Simulation summary

1. tetragonal NbAlO₄ (I4₁md, No. 109): r2SCAN D_calc 4.934 g/cc, average nearest-neighbor distance ⟨dNN⟩ 1.895 angstrom, lattice parameter a 6.467 angstrom, unit cell dimension c 5.918 angstrom, average of the 6 shortest interatomic distances from the Al site 1.926 angstrom